amorphous In2O3, In atom (bonded to 5 O; 3.79 Å from the defect) at interstitial H (charge -1; as H on metal; nearest metals In at 1.8 Å, In at 1.9 Å, In at 2.8 Å, In at 2.9 Å and In at 3.5 Å) by r2SCAN (remark: such values missed their lab check, which had only other elements; a learned potential made the glass; usually not the lowest form at this charge) → ¹¹⁵In quadrupole coupling C_Q (eQV_zz/h) 92 MHz, quadrupolar asymmetry parameter ηQ 0.21
gas-phase ion-pair formation e⁻ + SiF2(NMe2) → SiF(NMe2)⁺ + F⁻ + e⁻ by B2GP-PLYP-D3(BJ)//ωB97X-D3(BJ) (remark: not checked against measurements) → thermochemical onset at 0 K 9.89 eV
Ge-Si bond breaking by HF(aq) in SiGe modeled as a GeH(GeH3)(SiH3)-SiH3 cluster, 1 M etchant, +3 explicit H2O, direct reaction, no adduct formed by ωB97M-V/SMD//B3LYP-D4 (remark: this method missed its lab check; the change with temperature is unreliable; ωB97M-V's barriers for Ge and SiGe are far above those from measured etch rates) → Δ‡G at 80 °C (greatest increase from the reactants or any preceding local minimum) 186.8 kJ/mol, log10 of the pseudo-first-order Eyring rate constant per bond in s⁻¹ at 80 °C and 1 mol/L etchant -14.8
CoSi in P213, randomly located cobalt vacancy defects (V_Co), 12.0 defects per 100 lattice sites, i.e. 24% of the Co sublattice by r2SCAN on PBEsol geometries → approximate relative contribution of cobalt to the PDOS at EF 89 %, approximate relative contribution of silicon to the PDOS at EF 11 %
gaseous tetrakis(isocyanato)silane (Si(NCO)4), C atom (bonded to O and N; one of 4 alike), isolated gas-phase molecule by r2SCAN+rVV10 → interatomic distance between bonded C and O atoms 1.16 Å, interatomic distance between bonded C and N atoms 1.20 Å
4-atom ruthenium nucleus on the clean MgO(100) surface, lowest-energy structure found, unreacted with the surface by HSE06+D3(BJ)//r2SCAN+rVV10 (remark: the same calculation in r2SCAN+rVV10 missed its lab check; the program warned about an electronic state) → per-atom dissociation energy of the supported cluster into isolated adatoms 1.64 eV, Eb = (E_slab + n E_atom − E_cluster/slab)/n 2.93 eV, E_frag (2 + 2 atoms, fragments adsorbed) 2.30 eV
fluorinated β-Ga2O3(010) with 11.6 F/nm², reaction Ga* + F* + SiH4(g) → GaH* + SiH3F(g) at a top Ga atom (originally bonded to 3 F and 2 O), 1.37 nm² supercell by ωB97M-V//r2SCAN+rVV10 (remark: not checked against measurements; a state may be metastable; the surface is metastable, as it has a lower form) → ΔE_rxn for the ligand-uptake step -0.29 eV
Br-terminated Si(100)-(2×1) (one Br per dimer atom), one impact of a neutral 5 eV H atom, incident along the normal, aimed at a point 0.1 Å from the highest Si atom, on a line that passes 0.77 Å from Br 2.1 Å above the top and 0.10 Å from Si at the top, slab at 0 K, at the moment of the greatest force on the projectile by r2SCAN molecular dynamics (remark: one trajectory, not a mean) → net force on the projectile 25.3 eV/Å, internuclear distance between the projectile and the closest Br atom 1.05 Å, height of the topmost host atom minus that of the projectile -2.08 Å
4H-SiC in P63mc, P on C's site next to interstitial O, 4H polytype, charge -1, on the C site with 4 Si at 1.89 Å, atom: O with 3 Si at 1.65 to 1.73 Å, part of the defect by r2SCAN ΔSCF (remark: such values missed their lab check) → O 1s BE shift referenced to the oxygen-on-carbon defect with charge +2 -4.73 eV, O 1s BE shift due to initial-state effects, relative to the O-on-C defect at q = +2 -5.72 eV, final-state relaxation contribution to the O 1s BE shift (reference: O on the C sublattice at charge +2) 0.99 eV
a-InGaZnO4 (cooling rate 3 K/ps), O atom (bonded to 3 In and 1 Ga; 2.99 Å from the defect) at interstitial H (charge -1; as a hydroxyl; nearest metals Ga at 2.4 Å, In at 2.5 Å, In at 2.8 Å, In at 3.2 Å and Zn at 3.3 Å) by r2SCAN (remark: such values missed their lab check; a learned potential made the glass; it may ionize in a larger cell; metals trap two of the electrons, and in HSE06 such forms are almost never as stable as charge +1; includes a lasting rearrangement of the glass; the sign means little, as η is near 1) → electric quadrupole coupling constant C_Q of the O-17 nucleus 1.14 MHz, quadrupolar asymmetry parameter ηQ 0.92
proton bound to O at the 180° domain wall on (11-20) in R3c LiTaO3, on the Y wall with the defect in charge state +1 at (0.25, 0.625, 0.875) of the paraelectric parent's rhombohedral cell, one defect every 81 Å² of wall by HSE06 on r2SCAN+rVV10 geometries (remark: not checked against measurements; uncorrected for its images' field, which can attract the wall) → easier-direction activation barrier for a domain-wall step across the defect 0.036 eV, ΔE‡ of the domain-wall step through the defect, harder direction 0.044 eV, highest overall energy barrier for domain-wall motion past the defect in the easier direction 0.613 eV, maximum cumulative energy rise as the domain wall passes the defect, harder direction 0.634 eV
Nd-doped polar orthorhombic HfO2 (Pca2₁) with Nd on 6.25% of cation sites and charge-compensating vacancies on 1.56% of O sites, Hf30Nd2O63 SQS (one configuration), (001) film, in-plane strain -2% biaxial, single domain, long axis labelled 1, polarization axis labelled 3 with its sense taken from the fluorite parent by LDA (remark: not checked against measurements) → elastic stiffness C11 446 GPa, elastic stiffness C22 389 GPa, elastic stiffness C33 413 GPa, elastic stiffness C23 150 GPa, elastic stiffness C13 153 GPa, elastic stiffness C12 200 GPa